Computed values

We ran r2SCAN molecular dynamics on the recoil ejection of HfBr from the surface of a-HfO$_2$, initially bare, with O swapped for 2 Br at 0.8 nm⁻² (whole HfBr group kicked away from the surface along its normal, ligands shared with neighbours included, 5 Hf-O and 1 Br-Hf surface bonds, Hf 1.65 Å below the topmost atom, 1.19 nm² slab cell at 0 K) (remark: not checked against measurements; a learned potential made the glass) and found that its kinetic energy left in the outward centre-of-mass motion of HfBrO$_2$ once free of the surface, estimated for a recoil of 21.35 eV is 1.1 eV and its kinetic energy left in the outward centre-of-mass motion of HfBrO$_2$ once free of the surface, estimated for a recoil of 28.97 eV is 9.83 eV.